Computed values

* Ti(NH₃)I₄(ads) → TiI₄(ads) + NH₃(ads) on mixed-terminated (N/Ti) TiN(100): harmonic transition-state theory on rev-vdW-DF2 (remark: this method missed its lab check on barriers; no saddle, and the path may rise further) log10(k<sub>f</sub>/s⁻¹) at 200 °C -5.2, log10(k<sub>f</sub>/s⁻¹) at 300 °C -1.7, log10(k<sub>f</sub>/s⁻¹) at 400 °C 0.8